LAK on r2SCAN geometries run on amorphous InGaZnO4 of low density (5.53 g/cm³), O atom (bonded to 1 In, 1 Ga and 1 Zn at 1.84 to 2.07 Å), defect-free, quenched sample 4 (remark: such values missed their lab check; a learned potential made the glass) finished: ¹⁷O quadrupole coupling constant (C_Q) = 4.26 MHz